Simulation summary

Hf2TiMoSi4 (space group Pmmm), at p = 6 GPa by DFT (PBE) -> calculated energy gap 0.00 eV
Cd2BeSSe2 (space group I-4m2) by SevenNet-l3i5 (machine-learned potential) -> bulk modulus K 55 GPa
CoNi (space group P63/mmc) by WC -> net magnetization 1.16 μB/atom [experimental value: Co0.5Ni0.5 (alloy, fcc, Fm-3m): saturation moment per atom = 1.173 μB (298 K)]
Nb4CN3 (space group P-3m1) by DFT (PBE) -> density of electronic states g(E) within roughly 0.2 eV on either side of the Fermi level 0.362 states/eV per atom
Li2NbBiO6 (space group R-3), (0001) biaxial strain, ε∥ = +2.4%, ε⊥ = 0 by DFT (PBEsol) -> average nearest-neighbour interatomic distance 2.013 Å, shortest Li–neighbor distance in the first coordination shell 2.025 Å, longest center-to-vertex distance in the Li coordination polyhedron 2.025 Å
ScZr2TaO8 (space group I-4) by HSE06 hybrid DFT -> calculated minimum direct energy gap 5.407 eV
YScTa2O8 (space group P2), -1% uniaxial strain along [010] by DFT (PBEsol) -> cell length a 4.976 Å, b lattice parameter 5.589 Å, unit-cell parameter c 5.175 Å, crystal density 7.213 g/cm³, average nearest-neighbour interatomic distance 1.964 Å, shortest Ta–neighbor distance in the first coordination shell 1.888 Å
FeCoNi2 (space group Pmm2), +1% [001] uniaxial strain by MEAM (force field) -> mean atomic volume 11.3 Å3/atom
NbMo (space group Cmmm) by revPBE -> calculated energy gap 0.00 eV
fluorite-type Al2Cu by DFT-LDA -> ΔEf -0.23 eV atom⁻¹ [experimental value: Al2Cu (I4/mcm): formation enthalpy = -9.75 kcal/mol (298 K)]
PbGe3 (space group P-4m2) by DFT-LDA -> density of electronic states g(E) within roughly 0.2 eV on either side of the Fermi level 0.132 states/eV per atom, shear modulus (VRH average) 35.28 GPa, E_VRH 87.69 GPa, C11 107.7 GPa, C12 24.51 GPa, C13 38.84 GPa
SnGe2Si5 (space group P3m1), ε_biax = -1.6% in the (0001) plane by r2SCAN meta-GGA -> mean atomic volume 21.8 Å3/atom
SnGeTi2O8 (space group Pmmm), +1.6% uniaxial strain along [001] by DFT (PBEsol) -> longest center-to-vertex distance in the Ge coordination polyhedron 1.982 Å, mean transverse normal strain -0.151 %
NaLiNb2O6 (space group R3), (11-20) biaxial strain, ε∥ = +3%, ε⊥ = 0 by DFT (PBEsol) -> strain energy per atom 9.690 meV per atom, average of the two in-plane principal stresses (tension taken as positive) 4.189 GPa
ScIn3C3 (space group P63/mmc) by PET-OMat-S (machine-learned potential) -> C44 56.36 GPa
CuIn4GaS8 (space group F-43m), +2% biaxial strain in the (111) plane by r2SCAN meta-GGA -> density of electronic states g(E) within roughly 0.4 eV on either side of the Fermi level 0.070 states/eV per atom
CdAl2S4 (space group Fd-3m), using the ZnAl2S4 cell parameters by DFT (PBEsol) -> lowest zone-center optical phonon frequency (negative if imaginary) 92.20 cm^-1
rock salt CdTe by DFT-LDA -> bulk modulus K 66 GPa [experimental value: bulk modulus = 68.7 GPa (6-coordinate, high-pressure phase)]
GeO2 (space group C2221) by DFT (PBE) (remark: doubtful) -> harmonic mean of the directional hole effective masses 3.752 m_e
Ge4SnC3 (space group P3m1) by DFT (PBE) -> cell length a 3.514 Å, unit-cell parameter c 12.10 Å, crystal density 5.714 g/cm³, average nearest-neighbour interatomic distance 1.995 Å
fergusonite YNbO4 (space group C2/c), +2.25% [001] uniaxial strain by r2SCAN+rVV10 (remark: doubtful) -> me* 1.63 m_e
Ru2ClBr5 (space group Amm2), -1.5% [100] uniaxial strain by PBE+D3(BJ) -> longest center-to-vertex distance in the Br coordination polyhedron 2.497 Å, mean transverse normal strain 0.362 %
Sr3Zr2SnO9 (space group P4/mmm) by AM05 -> harmonic mean of the directional hole effective masses 1.443 m_e
α-Si3N4, ε_biax = +1% in the (0001) plane by DFT (PBEsol) -> strain perpendicular to the (0001) plane -0.557 %
Ag2Co3 (space group R-3m) by EAM (force field) (remark: without LO-TO splitting) -> highest Γ-point phonon frequency 291 cm^-1
InAl3Sb4 (space group Amm2) by GLLB-SC (remark: doubtful) -> me* 0.16 m_e
Cd4SeS3 (space group P4/mmm) by DFT-LDA (remark: doubtful) -> density of electronic states g(E) within roughly 0.2 eV on either side of the Fermi level 0.125 states/eV per atom
TaSe2, two-dimensional structure by DFT (PBE) -> workfunction 5.39 eV
Pb3Ru2O7 (space group I4/mmm) by LAK -> density of electronic states g(E) within roughly 0.4 eV on either side of the Fermi level 0.259 states/eV per atom, spin polarization near EF -69.20 %
GaAlSb2 (space group F-43m) by DFT (PBEsol) -> mean atomic volume 29.0 Å3/atom
ilmenite MgTiO3, at p = 2.5 GPa by TASK (remark: doubtful) -> me* 4.51 m_e
Ge11Si (space group Cm) by MS2 (remark: doubtful: it includes the strain energy of another functional's geometry) -> ΔEf 0.02 eV atom⁻¹